{"formula": "tetragonal Zr₂NbRu₅Si₂", "sg": "P4/mbm, tetragonal", "xc": "DFT-r2SCAN", "mean interband ε″ (800–2500 nm)": 16}
{"formula": "Ba2CuSi", "sg": "Amm2", "xc": "DFT-r2SCAN", "real dielectric function ε_1(633 nm)": 5.7, "imaginary part of the dielectric function at 633 nm": 15}
{"formula": "Ni2CrTe3", "sg": "P21/m", "xc": "r2SCAN+rVV10", "stiffness coefficient c46 [GPa]": 9.9}
{"formula": "cubic Fr₂PaI₆", "sg": "Fm3̄m, cubic", "xc": "r2SCAN+rVV10", "per-atom electron population of the occupied Pa(6d) states": 2.5, "per-atom electron population of the occupied Pa(5f) states": 1.9, "barycentre of the filled part of the Pa 5f band referenced to the valence band edge E_v [eV]": -0.96, "per-atom electron population of the occupied I(5p) states": 5.3, "barycentre of the filled part of the I 5p band referenced to the valence band edge E_v [eV]": -2.68}
{"formula": "WPd6Cu", "sg": "P4/mmm", "xc": "DFT-r2SCAN", "optical absorption per unit volume of a small spherical particle in water between 400 and 700 nm [μm²/μm³]": 9.2, "optical absorption per unit volume of a small spherical particle in water between 700 and 1350 nm [μm²/μm³]": 2.4}
{"formula": "orthorhombic CaCu₃Al₂", "sg": "Cmcm, orthorhombic", "xc": "DFT-r2SCAN", "ρλ along the worst axis [×10⁻¹⁶ Ω m²]": 17.7}
{"formula": "monoclinic KIrV₂O₈", "sg": "C2/m, monoclinic", "xc": "DFT-r2SCAN", "V_zz(K) [×10²¹ V/m²]": -1.72, "(V_xx − V_yy)/V_zz at the K site": 0.39, "abs(C_Q) for K [MHz]": 2.50, "frequency of the uppermost K NQR line [MHz]": 1.28, "V_zz(V) [×10²¹ V/m²]": 1.97, "(V_xx − V_yy)/V_zz at the V site": 0.71}
{"formula": "monoclinic Sr₃Mg₂Zn₄", "sg": "C2/m, monoclinic", "xc": "DFT-r2SCAN", "average Bader charge of Sr [e]": 1.29, "average Bader charge of Mg [e]": 0.97, "average Bader charge of Zn [e]": -1.45}
{"formula": "tetragonal DyBi₂O₄Cl", "sg": "P4/mmm, tetragonal", "xc": "r2SCAN shifted to the HSE06 gap", "index of refraction at 589 nm for light polarized perpendicular to the c-axis": 2.32, "refractive index at 589 nm for light polarized along c": 2.25}
{"formula": "cubic Cs₂Sn₂O₃", "sg": "I2₁3, cubic", "xc": "DFT-HSE06", "calculated band gap [eV]": 2.1}
{"formula": "monoclinic K₃FeO₃", "sg": "C2/m, monoclinic", "xc": "r2SCAN+U", "K/G": 2.33, "longitudinal speed of sound [km/s]": 4.82, "v_t [km/s]": 2.52, "average elastic wave velocity v_m [km/s]": 2.82, "θ_Debye [K]": 321, "lower limit of lattice thermal conductivity [W/(m·K)]": 0.80}
{"formula": "C14 FeBe₂", "sg": "P6₃/mmc, hexagonal", "xc": "DFT-r2SCAN", "Fe 3d PDOS at E_F (states/eV/Fe atom)": 0.47}
{"formula": "CaSc4Pt5", "sg": "P4/mmm", "xc": "DFT-r2SCAN", "interband part of Im ε(ω) at a photon energy of 0.5 eV": 51, "interband part of Im ε(ω) at a photon energy of 0.75 eV": 43, "interband part of Im ε(ω) at a photon energy of 1 eV": 24, "interband part of Im ε(ω) at a photon energy of 1.25 eV": 19, "interband part of Im ε(ω) at a photon energy of 1.5 eV": 11, "interband part of Im ε(ω) at a photon energy of 2 eV": 8.1}
{"formula": "monoclinic TaNb₂Pd₈", "sg": "C2/m, monoclinic", "xc": "DFT-r2SCAN", "density of states at the Fermi level [per eV per atom]": 0.69}
{"formula": "Ga7Al", "sg": "Fm-3m", "xc": "DFT-r2SCAN", "optical absorption per unit volume of a small spherical particle in water between 400 and 700 nm [μm²/μm³]": 1.5, "optical absorption per unit volume of a small spherical particle in water between 700 and 1350 nm [μm²/μm³]": 0.44}
{"formula": "monoclinic CrNi₆Pt₂", "sg": "C2/m, monoclinic", "xc": "DFT-r2SCAN", "total magnetic moment per atom [μB/atom]": 0.8}